compound; case; theory; remark; minimum energy thermochemically required for the reaction at 0 K [eV]
dissociative electron attachment to gas-phase CH2FCHF2 yielding F⁻ and CH2FCHF; parent molecule: 1,1,2-trifluoroethane; r2SCAN-D4//ωB97X-D3(BJ); not checked against measurements; 1.59
gas-phase dissociative electron attachment e⁻ + VMe4 → VMe3 + CH3⁻; -; ωB97M-V//ωB97X-D3(BJ); not checked against measurements; 2.09
dissociative electron attachment to gas-phase SeOBr yielding Br⁻ and SeO; -; CCSD(T)//ωB97X-D3(BJ); not checked against measurements; -1.52
electron-impact ion-pair formation from gas-phase LuOF giving LuO⁺ and F⁻; -; r2SCAN-D4//ωB97X-D3(BJ); not checked against measurements; 9.33
gas-phase dissociative electron attachment e⁻ + Hf(NH2)(NMe2)2 → Hf(NH2)(NMe2) + NMe2⁻; -; r2SCAN-D4//ωB97X-D3(BJ); not checked against measurements; 3.64
dissociative electron capture by gaseous RhOCl2 to give RhCl2⁻ and atomic oxygen; -; PBE0-D3(BJ)//ωB97X-D3(BJ); not checked against measurements; 0.19
the gas-phase ion-pair formation e⁻ + As(O)H2 → As(O)H⁺ (rearranged) + H⁻ + e⁻; -; r2SCAN-D4//ωB97X-D3(BJ); not checked against measurements; 9.42
gas-phase reaction e + Rh(CO)2 → CO⁺ + Rh(CO) + 2e; -; r2SCAN-D4//ωB97X-D3(BJ); not checked against measurements; 15.75
the gas-phase dissociative electron attachment e⁻ + Mo(O)H → MoH + O⁻; -; r2SCAN-D4//ωB97X-D3(BJ); not checked against measurements; 4.43
gas-phase dissociative ionization e⁻ + Mo(iPrCp)2H2 → Mo(iPrCp)H2⁺ (rearranged) + iPrCp + 2 e⁻; -; B2GP-PLYP-D3(BJ)//ωB97X-D3(BJ); not checked against measurements; 11.82
gas-phase dissociative ionization e⁻ + NsBu2 → CH3CH2CH(CH3)NC(CH3)CH2CH3⁺ + H + 2 e⁻; parent molecule: di-sec-butylaminyl radical; B2GP-PLYP-D3(BJ)//ωB97X-D3(BJ); not checked against measurements; 9.11
gas-phase dissociative electron attachment e⁻ + Ir(allyl)(CO)3 → Ir(CO)3⁻ + allyl; -; ωB97M-V//ωB97X-D3(BJ); not checked against measurements; 0.47
gas-phase dissociative ionization e⁻ + Mo(EtCp)(CO)2 → Mo(EtCp)(CO)⁺ + CO + 2 e⁻; -; PBE0-D3(BJ)//ωB97X-D3(BJ); not checked against measurements; 8.43
the gas-phase dissociative electron attachment e⁻ + PH(tBu) → P(tBu)⁻ + H; -; CCSD(T)//ωB97X-D3(BJ); not checked against measurements; 2.36
the gas-phase dissociative electron attachment e⁻ + HfF(NMe2) → Hf(NMe2) + F⁻; -; r2SCAN-D4//ωB97X-D3(BJ); not checked against measurements; 3.44
the gas-phase dissociative ionization e⁻ + ZrClBr3 → ZrBr3 + Cl⁺ + 2 e⁻; -; B2GP-PLYP-D3(BJ)//ωB97X-D3(BJ); not checked against measurements; 17.83